First-principles data

A C atom (bonded to 2 H, C and Zn, and to Mo of the surface) of intact adsorbed ZnEt2 on clean (110) surface of molybdenum (adsorption density 0.89 nm⁻²) was studied in r²SCAN+rVV10 (remark: at best metastable, as a reacted form is lower), where its shortest C-H bond distance equals 1.10 angstrom, its length of the longest carbon–hydrogen bond equals 1.11 angstrom, its C-C bond distance equals 1.52 angstrom, its interatomic distance between bonded C and Zn atoms equals 2.21 angstrom, its adsorbate–surface C–Mo bond length equals 2.37 angstrom and its Δz above the uppermost heavy atom of the adsorbate-free surface equals 2.5 angstrom.

Within ωB97X-D3(BJ), the gas-phase protolysis Rh(cod)Cp + CH3OH → Rh(CH3O)(cod) + CpH (cod: 1,5-cyclooctadiene) is found to have an interatomic distance R(Rh-O) of the newly created bond in the first product of 1.97 angstrom, a Mayer bond order of the new Rh-O bond in the first product of 0.61, a q_Hirshfeld(Rh) in product 1 of 0.34 e, a H–C internuclear separation for the new bond in the second-listed product of 1.11 angstrom and a Mayer's bond order for the new hydrogen-carbon bond in the second-listed product of 0.92.